Computed values

When the reaction [C6H5N]H* + Ru(EtCp)2 → [C6H5N]Ru(EtCp)* + EtCpH (Ru(EtCp)2 = bis(ethylcyclopentadienyl)ruthenium) at a full inhibitor layer of aniline (bound by aniline + OH* → C6H6N* + H2O; 4.6 per nm²) on hydroxylated m-HfO$_{2}$($\bar{1}$11) (2.3 terminal OH/nm², 2.3 bridging OH/nm²) (1.31 nm² cell, gas at 10 Pa) is calculated with transition-state theory on r²SCAN+rVV10 (remark: not checked against measurements; from a constrained structure, not a true saddle; the final products' energy is unknown; with estimated vibrations), the log₁₀ of the net reaction rate per surface site (s⁻¹) at 150 °C, side reactions ignored is -118.7, the log₁₀ of the net reaction rate per surface site (s⁻¹) at 250 °C, side reactions ignored is -96.2 and the log₁₀ of the net reaction rate per surface site (s⁻¹) at 350 °C, side reactions ignored is -81.0.
We ran optB88-vdW//r²SCAN+rVV10 on the reaction Ru(cymene)(chd) → Ru(cymene)* + chd (with further changes of bonds; Ru(cymene)(chd) = (1,3-cyclohexadiene)(p-cymene)ruthenium) on O-covered TiN(111) (1 ML O in the sites the next N layer would occupy), 1/3 of the O carrying H (0.93 nm² cell) (remark: not checked against measurements; other bonds change too) and found that its ΔE$_{r}$ for forming the adsorbed products from the non-interacting reactants is -0.30 eV, its reaction energy between isolated reactants and isolated products is 0.49 eV and its ΔE$_{des}$ (gaseous product) is 0.78 eV.